Calculated properties

Compound; Space group; Method; Result
tetragonal CaMgNiGe2; #119; r2SCAN; "Ca 3d PDOS at E_F (states/eV/Ca atom) 0.24; Ni 3d PDOS at E_F (states/eV/Ni atom) 0.74; Ge 4s PDOS at E_F (states/eV/Ge atom) 0.023; Ge 4p PDOS at E_F (states/eV/Ge atom) 0.37"
monoclinic Ta3S4; #12; r2SCAN; "Ta 5d PDOS at E_F (states/eV/Ta atom) 0.78; S 3p PDOS at E_F (states/eV/S atom) 0.088"